Calculated properties

r²SCAN+rVV10//rev-vdW-DF2 run on elementary step BH3* → BH2* + H* on Cl-covered Ir(111) with 7.8 preadsorbed Cl atoms per nm², cell cross-section 1.03 nm^2 (remark: the same calculation in rev-vdW-DF2 missed its lab check on clean surfaces' barriers; the search may have missed a lower arrangement of the layer; the saddle is mainly another motion than the bond's breaking; the clean surface's value is doubtful; further bonds break past the saddle) finished: energy of the transition state less that on the clean surface, both relative to the gas = 1.27 eV